First-principles data

CoNiSi₂ in P4/mmm, no. 123 / PET-OMat-S (machine-learned potential) / formation energy from the elements: -0.4 eV/atom